First-principles data

According to r2SCAN on r2SCAN+rVV10 geometries, a Si atom (in C4H11OSi; bonded to O and 2 C, and to O of the surface) of the adsorbed product of the step O-H* + SiMe3(OEt) → O-SiMe2(OEt)* + CH4 on a-SiO2 functionalized with OH at 4.1 groups/nm² (surface coverage 0.69 nm⁻²) (remark: one small patch, and a learned potential made the glass; the surface is metastable, as it has a lower form; the product may have lower forms) has a ground-state QTAIM charge of Si of 3.00 e, a Si Bader charge (core-hole state, incl. hole charge) of 2.55 e and a change in adsorbate Bader electron population from the ground state to the core-hole state (overestimates electron transfer) of 0.20.
At the r2SCAN on r2SCAN+rVV10 geometries level, a surface Si atom (bonded to 3 Si, and to Ga of the adsorbate; 0.2 Å below the adsorbate-free surface's top heavy atom) beside reacted GaEt3 (split into C4H10Ga (on Si) and C2H5 (on Si)) on bare Si(100), with buckled dimers (p(2×2)) (coverage 0.85 per nm²) (remark: other products may be lower) shows a ground-state QTAIM charge of Si of -0.10 e and a Si Bader charge (core-hole state, incl. hole charge) of -1.28 e.